Computed values

At the DFT-r2SCAN level, In₆As₅N (P31m) ((101̄0) biaxial strain, ε = -1%) shows a calculated VBM–CBM gap of 0.00 eV.
At the LAK level, MoCo₂Au₂ (P3̄m1) shows an electronic density of states near the Fermi level (within about 0.2 eV) of 0.711 states/eV per atom, a degree of spin polarisation around EF of -31.37 % and a max. atomic spin moment ms of 1.983 Bohr magnetons.